| Crystal | Space group | System | Method | Magnetic moment per atom [Bohr magnetons per atom] |
|---|---|---|---|---|
| TiMnIrPd | P42/mmc | - | DFT-PBEsol | 0.7 |
| Zn2GeVP4 | I-4 | - | DFT-r2SCAN | 0.1 |
| InTiSc2O6 | #146 | under an applied pressure of 4 GPa | LAK | 0.1 |
| Ir6MnTa | #123 | - | DFT-PBEsol | 0.3 |